{"compound": "RbTlS4", "space_group": "P1", "method": "HSE06", "calculated energy gap [eV]": 2.5}
{"compound": "AgAlTe2", "space_group": "I-42d", "system": "(110) surface", "method": "HSE06, as a correction to r2SCAN+rVV10", "ionization energy I from DFT-HSE06 [eV]": 5.66, "HSE06 electron affinity [eV]": 3.55}
{"compound": "Y4As3", "space_group": "R-3m", "system": "(0001) surface", "method": "r2SCAN+D4", "work function [eV]": 3.3}
{"compound": "Cs8K8AgPb15Cl48", "space_group": "P1", "method": "r2SCAN+rVV10", "magnetization M [μB per atom]": 0.0}
{"compound": "(11-20) Zr2Ti3Os surface", "space_group": "R-3m", "method": "r²SCAN", "work function [eV]": 3.5}
{"compound": "(100) Pt3SnBi2 surface", "space_group": "Cmcm", "method": "r2SCAN+rVV10", "surface energy [J m⁻²]": 0.8}
{"compound": "MgGeO3", "space_group": "R3c", "method": "the study of doping limits (r2SCAN, against HSE06's band edges)", "p-type doping limit above the VBM [eV]": 2.23, "n-type doping limit below the conduction band minimum [eV]": 0.42}
{"compound": "Cu2HgGeTe2S2", "space_group": "C2", "method": "r²SCAN", "ρ_calc [g cm⁻³]": 6.23, "decomposition energy (negative if stable) [meV/atom]": 59, "cohesion energy [eV per atom]": 3.05}
{"compound": "MgAl2GeN4", "space_group": "Pmn21", "system": "(010) surface", "method": "r²SCAN", "remark": "about 0.5 eV less on a face of like energy", "semilocal ionization energy [eV]": 5.84, "χ (semilocal DFT) [eV]": 1.73}
{"compound": "ScTiNi2Sn2", "space_group": "R3m", "method": "r²SCAN", "atomic volume [Å³ per atom]": 18}
{"compound": "Cd3BeSe4", "space_group": "P-43m", "system": "N on Se's site", "method": "r2SCAN+rVV10, against HSE06's band edges", "acceptor energy level EA measured from the top of the valence band [eV]": 0.26, "energy separation between the deepest defect level and the nearest band edge [eV]": 0.26}
{"compound": "Mo6Ni7", "space_group": "R-3m", "method": "r²SCAN", "remark": "the magnetic order is undecided", "magnetization M [μB per atom]": 0.3}
{"compound": "Pd3P2S8", "space_group": "P-3m1", "method": "r2SCAN+rVV10", "formation energy from the elements [eV per atom]": -0.4}
{"compound": "CuInSiTe4", "space_group": "I-4", "method": "HSE06", "calculated energy gap [eV]": 1.8}
{"compound": "(21-1) HfSi2O6 surface", "space_group": "C2/c", "method": "r²SCAN", "remark": "perhaps lowered by a distortion", "surface energy [J m⁻²]": 1.5}
{"compound": "Pd5AuTe", "space_group": "P4/mmm", "method": "r²SCAN", "formation energy from the elements [eV per atom]": -0.2}
{"compound": "(13-1) VNi4Ge surface", "space_group": "C2/m", "method": "r²SCAN", "work function [eV]": 4.8}
{"compound": "(11-22) hexagonal Laves phase FeBe2 surface", "method": "r²SCAN", "surface energy [J m⁻²]": 2.9}
{"compound": "Cu2InAlTeS3", "space_group": "P1", "method": "r²SCAN", "formation energy from the elements [eV per atom]": -0.7}
{"compound": "NaTlBaO3", "space_group": "Cmcm", "method": "r²SCAN", "ρ_calc [g cm⁻³]": 7.24, "decomposition energy (negative if stable) [meV/atom]": 148, "cohesion energy [eV per atom]": 3.86}
{"compound": "(10-1) HfZr4N surface", "space_group": "C2/c", "method": "r²SCAN", "surface energy [J m⁻²]": 2.1}
{"compound": "zircon-type BiVO4", "system": "start: r²SCAN", "method": "GW (G₀W₀@r2SCAN)", "calculated energy gap [eV]": 4.3}
{"compound": "perovskite GdGaO3", "system": "boron interstitial", "method": "r²SCAN", "remark": "with the framework broken", "interstitial boron binding energy [eV]": -4.84}
{"compound": "chalcopyrite CuAlSe2", "space_group": "I-42d", "method": "HSE06", "calculated energy gap [eV]": 2.3, "experiment": "band gap 2.67 eV (chalcopyrite, 298 K)"}
{"compound": "Zr3CTe", "space_group": "Pnma", "method": "r2SCAN+rVV10", "G [GPa]": 77, "E [GPa]": 196}
{"compound": "LaCoSbO", "space_group": "P4/nmm", "method": "r²SCAN", "site magnetic moment (max.) [μ_B]": 1.31, "net magnetization [T]": 0.00, "magnitude of the spin polarisation of the Fermi-level density of states [%]": 0.00, "FM stabilisation energy against the most favourable competing order [meV per magnetic atom]": -27}
{"compound": "Pb2MgUO6", "space_group": "P21/c", "method": "r²SCAN", "atomic volume [Å³ per atom]": 14}
{"compound": "NaAgGa2O4", "space_group": "I-4", "method": "r²SCAN", "ρ_calc [g cm⁻³]": 5.24, "decomposition energy (negative if stable) [meV/atom]": 49, "cohesion energy [eV per atom]": 4.32}
{"compound": "(111) L12 La3In surface", "space_group": "Pm-3m", "method": "r²SCAN", "H2O adsorption energy ΔE_ads in the molecular state from r2SCAN [eV]": -0.78}
{"compound": "Fe5Ga3Sn2", "space_group": "Cmcm", "method": "r²SCAN", "magnetization M [μB per atom]": 1.2}
{"compound": "HfZr2Ni4Sb4", "space_group": "P-42m", "method": "r²SCAN", "G [GPa]": 68, "E [GPa]": 170}
{"compound": "Co16PtSi15", "space_group": "Fm-3m", "method": "r²SCAN", "site magnetic moment (max.) [μ_B]": 0.90, "net magnetization [T]": 0.44, "magnitude of the spin polarisation of the Fermi-level density of states [%]": 26}